Calculated properties

Task: estimate the HSE06 result for a complex of a N monovacancy and Mg incorporated on the B sublattice (VN–MgB) in boron nitride (BN) [F$\bar{4}$3m] (charge +1, spin 1/2, about C3v symmetry, nucleus: B with 4 N at 1.55 to 1.57 Å, 2.58 Å from the atom with the most spin, mean of 3 alike) (remark: in a test radical the isotropic part was over 25% off the all-electron value).
Answer: isotropic ¹¹B hyperfine coupling a 3.30 MHz and axial ¹¹B hyperfine coupling b (A∥ = a + 2b) 0.73 MHz